Computed values

Calculations on KLu2CuSe4 in Cmcm with r2SCAN+rVV10 yield a density of 6.59 g/cm³, an energy above competing phases of -6 meV/atom and a cohesive energy of 4.80 eV/atom.